First-principles data

c-boron nitride, substitutional copper impurity at the boron site, charge 0, spin 1, about C2v symmetry, nucleus: N with 3 B at 1.53 to 1.54 Å and 1 Cu at 1.82 Å, 1.82 Å from the atom with the most spin, mean of 2 alike; r²SCAN on HSE06 geometries; ¹⁴N nuclear quadrupole coupling constant: 0.67 MHz; atomic spin population (Voronoi partitioning): 0.302 electrons
wurtzite AlN (space group P63mc), Li on Al's site, charge -1, spin 1/2, about C3v symmetry, nucleus: N with 3 Al at 1.82 to 1.85 Å and 1 Li at 1.95 Å, 3.34 Å from the atom with the most spin, mean of 3 alike; PBEsol on HSE06 geometries (remark: the sign means little, as η is near 1); ¹⁴N nuclear quadrupole coupling constant: -0.46 MHz
β-trisilicon tetranitride, substitutional titanium impurity at the silicon site adjacent to a substitutional carbon impurity at the silicon site, charge -1, spin 1/2, about Cs symmetry, nucleus: N with 1 C at 1.34 Å, 1 Si at 1.71 Å and 1 Ti at 1.99 Å, 1.99 Å from the atom with the most spin; PBEsol on HSE06 geometries (remark: the sign means little, as η is near 1); ¹⁴N nuclear quadrupole coupling constant: 2.80 MHz
zircon-type ZrSiO$_4$, missing oxygen atom adjacent to a substitutional nitrogen impurity at the oxygen site, charge +2, spin 1/2, about Cs symmetry, nucleus: N with 1 Si at 1.77 Å and 2 Zr at 2.23 to 2.28 Å, part of the defect and with the most spin; r²SCAN on HSE06 geometries; ¹⁴N nuclear quadrupole coupling constant: 5.17 MHz; atomic spin population (Voronoi partitioning): 0.856 electrons